Computed values

r2SCAN predicts that the Mössbauer signal from 155Gd nuclei in Rb2GdYO4 (P-3m1, #164) has a Gd isomer shift relative to the SmPd3 source of 0.50 mm/s, a signed quadrupole coupling constant (QCC) of Gd of 7.62 mm/s, a Vzz(Gd) of 17.3 ×10²¹ V/m² and a Gd quadrupolar asymmetry parameter ηQ of 0.00.
r2SCAN predicts that the Mössbauer signal from 155Gd nuclei in BaGd2PdO5 (P4/mbm, #127) has a Gd isomer shift relative to the SmPd3 source of 0.55 mm/s, a signed quadrupole coupling constant (QCC) of Gd of 4.50 mm/s, a Vzz(Gd) of 10.2 ×10²¹ V/m² and a Gd quadrupolar asymmetry parameter ηQ of 0.12.
r2SCAN predicts that the Mössbauer signal from 155Gd nuclei in RaGdFe2O5 (P4/mmm, #123) has a Gd isomer shift relative to the SmPd3 source of 0.59 mm/s, a signed quadrupole coupling constant (QCC) of Gd of 0.99 mm/s, a Vzz(Gd) of 2.24 ×10²¹ V/m² and a Gd quadrupolar asymmetry parameter ηQ of 0.22.
r2SCAN predicts that the 155Gd Mössbauer spectrum of GdMoO5 (P21/c) has a Gd isomer shift relative to the SmPd3 source of 0.60 mm/s, a signed quadrupole coupling constant (QCC) of Gd of -6.39 mm/s, a Vzz(Gd) of -14.5 ×10²¹ V/m² and a Gd quadrupolar asymmetry parameter ηQ of 0.93.
r2SCAN predicts that the Mössbauer signal from 155Gd nuclei in GdMoC2 (Pnma, #62) has a Gd isomer shift relative to the SmPd3 source of 0.48 mm/s, a signed quadrupole coupling constant (QCC) of Gd of -2.14 mm/s, a Vzz(Gd) of -4.86 ×10²¹ V/m² and a Gd quadrupolar asymmetry parameter ηQ of 0.54.
r2SCAN predicts that the Mössbauer signal from 155Gd nuclei in KNaGdNbO5 (P4/nmm, #129) has a Gd isomer shift relative to the SmPd3 source of 0.60 mm/s, a signed quadrupole coupling constant (QCC) of Gd of 1.62 mm/s, a Vzz(Gd) of 3.68 ×10²¹ V/m² and a Gd quadrupolar asymmetry parameter ηQ of 0.00.
r2SCAN+rVV10 gives the Mössbauer signal from 155Gd nuclei in BaGdAuTe3 (Cmcm, #63) a Gd isomer shift relative to the SmPd3 source of 0.60 mm/s, a signed quadrupole coupling constant (QCC) of Gd of -1.89 mm/s, a Vzz(Gd) of -4.29 ×10²¹ V/m² and a Gd quadrupolar asymmetry parameter ηQ of 0.92.